First-principles data

| Compound | Symmetry | Theory | Directionally averaged hole effective mass (harmonic mean) [mₑ] |
|---|---|---|---|
| Hg3Zn5S8 | P3m1 | GLLB-SC | 0.463 |